bare Ru(10-10) surface, MoO2Cl2 adsorbed on a full inhibitor layer of aniline (bound by aniline → C6H6N* + ½ H2; 3.3 per nm²), less one molecule per cell,, 0.92 nm² cell | rev-vdW-DF2//r2SCAN+rVV10 (remark: not checked against measurements; its electronic state is in doubt; r2SCAN+rVV10's magnetism here may be an artefact) | adsorption energy of the intact molecule, negative when bound -2.11 eV
a-Si3N4 surface bearing 4.3 NH2 groups and 4.3 NH groups per nm², HfCl4 adsorbed on a full inhibitor layer of (3-aminopropyl)triethoxysilane (bound by APTES → SiC9H22NO3* + H*; 1.7 per nm²), less one molecule per cell,, 1.16 nm² cell | HSE06-D3(BJ)//r2SCAN+rVV10 (remark: not checked against measurements; one patch of a glass that a learned potential made; the slab has a lower form) | adsorption energy of the intact molecule, negative when bound -2.65 eV
hydroxylated monoclinic HfO2(-111) slab with a terminal OH density of 2.3 nm⁻² and a bridging OH density of 2.3 nm⁻², HfCl4 adsorbed on a full inhibitor layer of (dimethylamino)trimethylsilane (bound by SiMe3(NMe2) + H* → SiC3H9* + C2H7N; 3.1 per nm²), less one molecule per cell,, 1.31 nm² cell | r2SCAN+rVV10 (remark: not checked against measurements; the reference layer relaxed to a lower form) | adsorption energy of the intact molecule, negative when bound -2.54 eV
OH-terminated amorphous SiO2 (4.1 OH nm⁻²), reaction O-H* + Ir(MeCp)(chd) → O-Ir(chd)* + MeCpH (Ir(MeCp)(chd) = (1,3-cyclohexadiene)(methylcyclopentadienyl)iridium) at a full inhibitor layer of (dimethylamino)trimethylsilane (bound by SiMe3(NMe2) + H* → SiC3H9* + C2H7N; 2.8 per nm²), 1.45 nm² cell, gas at 10 Pa | transition-state theory on rev-vdW-DF2//r2SCAN+rVV10 (remark: not checked against measurements; from a constrained structure, not a true saddle; one patch of a glass that a learned potential made; the final products' energy is unknown; the slab has a lower form; with estimated vibrations) | log10 of the net turnover frequency in s⁻¹ at 150 °C, neglecting competing reactions -43.0 | log10 of the net turnover frequency in s⁻¹ at 250 °C, neglecting competing reactions -35.0 | log10 of the net turnover frequency in s⁻¹ at 350 °C, neglecting competing reactions -29.5
bare Cu(111), reaction Ru(PhEt)(Et-chd) → Ru(PhEt)* + Et-chd* (Ru(PhEt)(Et-chd) = (1-ethyl-1,4-cyclohexadiene)(ethylbenzene)ruthenium), 1.48 nm² cell | rev-vdW-DF2//r2SCAN+rVV10 (remark: not checked against measurements) | reaction energy to the adsorbed products, relative to the separated reactants -1.41 eV
Si(100)-2×1:H, with a single H on every dimer atom, reaction C4H10O3P* + H2 → BuPO3H2 + H* at a full inhibitor layer of butylphosphonic acid (bound by BuPO3H2 + H* → PC4H10O3* + H2; 5.1 per nm²), 1.18 nm² cell | r2SCAN+rVV10 (remark: this method missed its lab check on layers' densities and losses) | E(separated products) − E(separated reactants) 1.71 eV
amorphous Al2O3 with 7.2 OH per nm², MoO2Cl2 adsorbed on a full inhibitor layer of trimethoxy(phenyl)silane (bound by SiPh(OMe)3 + H* → SiC8H11O2* + CH4O; 1.8 per nm²), less one molecule per cell,, 1.11 nm² cell | rev-vdW-DF2//r2SCAN+rVV10 (remark: not checked against measurements; includes a rearrangement of the surface; one patch of a glass that a learned potential made; the slab has a lower form) | adsorption energy of the intact molecule, negative when bound -1.10 eV
clean TiN(100), reaction Ru(cymene)(chd) → Ru(chd)* + cymene* (Ru(cymene)(chd) = (1,3-cyclohexadiene)(p-cymene)ruthenium) at a full inhibitor layer of bis(dimethylamino)dimethylsilane (bound by SiMe2(NMe2)2 → SiC4H12N* + C2H6N*; 1.1 per nm²), less one molecule per cell,, 1.78 nm² cell, gas at 10 Pa | transition-state theory on r2SCAN+rVV10 (remark: not checked against measurements; a by-product's leaving isn't counted; from a constrained structure, not a true saddle; with estimated vibrations) | log10 of the net turnover frequency in s⁻¹ at 150 °C, neglecting competing reactions -14.7 | log10 of the net turnover frequency in s⁻¹ at 250 °C, neglecting competing reactions -12.1 | log10 of the net turnover frequency in s⁻¹ at 350 °C, neglecting competing reactions -10.5
bare W(110) surface, reaction Mo(CO)6 → Mo(CO)5* + CO* at a full inhibitor layer of (dimethylamino)dimethyl(octyl)silane (bound by SiMe2(nOct)(NMe2) → SiC11H26N* + CH3*; 1.3 per nm²), 1.48 nm² cell | r2SCAN+rVV10 (remark: not checked against measurements; the inhibitors move aside, over an unknown barrier; the top may be a constrained point on the way into the layer) | TS energy relative to separated reactants -0.15 eV | change in transition-state energy on inhibition, inhibited minus uninhibited, most favourable site on each surface 5.46 eV
bare Mo(110) surface, reaction C12H28NSi* → CH2* + C11H26NSi* at a full inhibitor layer of (dimethylamino)dimethyl(octyl)silane (bound by SiMe2(nOct)(NMe2) → SiC12H28N* + ½ H2; 2.6 per nm²), 1.54 nm² cell | RPBE//r2SCAN+rVV10 (remark: r2SCAN+rVV10 missed its lab check on layers' densities and losses; the products may lie far above their lowest places) | ΔE_rxn (adsorbed products) 0.52 eV
a-Si2N2O with NH2, OH and NH surface densities of 1.7, 3.4 and 3.4 nm⁻², reaction O-H* + Hf(NMe2)4 → O-Hf(NMe2)3* + HNMe2 (Hf(NMe2)4 = tetrakis(dimethylamido)hafnium) at a full inhibitor layer of (dimethylamino)trimethylsilane (bound by SiMe3(NMe2) + H* → SiC3H9* + C2H7N; 2.5 per nm²), less one molecule per cell,, 1.18 nm² cell, gas at 10 Pa | transition-state theory on rev-vdW-DF2//r2SCAN+rVV10 (remark: not checked against measurements; its edge-sharing tetrahedra may be unusually reactive; one patch of a glass that a learned potential made; the slab has a lower form; with estimated vibrations) | log10 of the net turnover frequency in s⁻¹ at 150 °C, neglecting competing reactions -7.3 | log10 of the net turnover frequency in s⁻¹ at 250 °C, neglecting competing reactions -7.2 | log10 of the net turnover frequency in s⁻¹ at 350 °C, neglecting competing reactions -7.1
(0001)-oriented hexagonal La2O3 with a hydroxyl-terminated surface carrying 10.0 OH sites per nm², tetrakis(dimethylamido)hafnium adsorbed on a full inhibitor layer of butanethiol (bound by BuSH + OH* → C4H9S* + H2O; 5.8 per nm²), less one molecule per cell,, 1.20 nm² cell | transition-state theory on r2SCAN+rVV10 (remark: not checked against measurements; the slab has a lower form; the surface has many forms, and lower ones may exist; with estimated vibrations) | log10 k_des (k_des in s⁻¹) for desorption of the intact molecule at 150 °C 11.6
bare Rh(111), reaction [C4H9S]* + Hf(NMe2)4 → NMe2* + [C4H9S]Hf(NMe2)3 (Hf(NMe2)4 = tetrakis(dimethylamido)hafnium) at a full inhibitor layer of butanethiol (bound by BuSH → C4H9S* + ½ H2; 7.0 per nm²), less one molecule per cell,, 0.99 nm² cell | rev-vdW-DF2//r2SCAN+rVV10 (remark: not checked against measurements; a surface atom is drawn up, over an unknown barrier; an inhibitor lifts off the surface, over an unknown barrier; from a constrained structure, not a true saddle; its electronic state is in doubt; r2SCAN+rVV10's magnetism here may be an artefact; the reference layer relaxed to a lower form) | TS energy relative to separated reactants 3.24 eV | surface reaction barrier starting from the adsorbed state 3.82 eV
bare cubic TaN(100), distorted, inhibitor layer of trimethoxy(propyl)silane (bound by Si(nPr)(OMe)3 → SiC6H15O3* + ½ H2), 1.54 nm² cell | r2SCAN+rVV10 (remark: this method missed its lab check on layers' densities and losses; its electronic state is in doubt) | saturation coverage θ_sat (filled until no sites remain or further molecules gain over 1.8 eV less than the first) 1.3 molecules per nm²
hydroxylated wurtzite ZnO(0001), with 5.6 bridging OH per nm², reaction O-[C3H9Si]* + HfCl4 → O-HfCl3* + [C3H9Si]Cl at a full inhibitor layer of (dimethylamino)trimethylsilane (bound by SiMe3(NMe2) + H* → SiC3H9* + C2H7N; 2.8 per nm²), less one molecule per cell,, 1.44 nm² cell | r2SCAN+rVV10 (remark: an unconfirmed saddle; the polar slab has an unscreened field) | transition-state Bader charge of the reacting O atom -1.31 e | transition-state Bader charge of the reacting Si atom 2.95 e | transition-state Bader charge of the reacting Hf atom 2.55 e | transition-state Bader charge of the reacting Cl atom -0.74 e
amorphous TiO2 (4.1 OH/nm²) after O-H* + RuCpEt(CO)2 → O-Ru(C5H5)(CO)2* + C2H6, reaction Ru(C5H5)(CO)2* + H2 → RuH(CO)2* + CpH, 1.46 nm² cell, gas at 10 Pa | transition-state theory on rev-vdW-DF2//r2SCAN+rVV10 (remark: not checked against measurements; one patch of a glass that a learned potential made; with estimated vibrations) | log10 of the net turnover frequency in s⁻¹ at 150 °C, neglecting competing reactions -22.0 | log10 of the net turnover frequency in s⁻¹ at 250 °C, neglecting competing reactions -17.1 | log10 of the net turnover frequency in s⁻¹ at 350 °C, neglecting competing reactions -13.9 | log10 of the net turnover frequency in s⁻¹ at 450 °C, neglecting competing reactions -11.4